Within HISS, an N dangling bond (two Si back-bonds) carrying added H in the interface region of Si3N4 on polar Al0.25Ga0.75N (within amorphous Si3N4, 3.3 Å from interface 1 (Al0.25Ga0.75N (0001), metal face, against Si3N4)) (remark: one site in one model; shallow levels aren't counted; a lower structure may be missing) is found to have a stable charge across the gap of Al0.25Ga0.75N of 0.00 e.